A neutral Al vacancy (14-fold site) in CoNi2Cu3Al6 in Cmmm (24-atom cell) was studied in DFT (PBEsol), where its density of states within about 0.4 eV of the Fermi level equals 0.404 states/eV per atom, its net spin moment of the cell equals 0.000 μB and its largest spin moment on one atom equals 0.000 μB.

ZrTiPd in I4mm, #107 was studied in r2SCAN meta-GGA, where its density of states within about 0.4 eV of the Fermi level equals 0.739 states/eV per atom.

Within DFT-LDA, a Ga_Sn center (site 6 of 7) in Sn7Ge2Si5 in Imm2, #44 (on 1 of 14 sublattice sites) is found to have a density of states within about 0.4 eV of the Fermi level of 0.143 states/eV per atom.

A Bi_W center in VWCr2 in P4/mmm, #123 (on 1 of 8 sublattice sites) was studied in OFR2, where its density of states within about 0.4 eV of the Fermi level equals 0.777 states/eV per atom.